When beta-Ge3N4 in P63/m (+2% biaxial strain in the (0001) plane) is calculated with PBE0@PBE, the calculated E_g (direct) is 3.481 eV. We ran PBEsol on GeSi in R3̄m (ε_biax = -0.5% in the (112̄0) plane) and found that its calculated E_g (direct) is 0.858 eV. When HfO₂SSn in P4/mmm (at 2 gigapascals) is calculated with r²SCAN, the calculated E_g (direct) is 0.879 eV. We ran GW (G0W0@PBE) on cubic perovskite calcium titanate (at 16 gigapascals) and found that its calculated E_g (direct) is 3.985 eV. Experimentally, CaTiO3 (orthorhombic perovskite, Pnma) at ambient pressure has a smallest direct gap of 3.5 eV (Gamma-Gamma, approximate).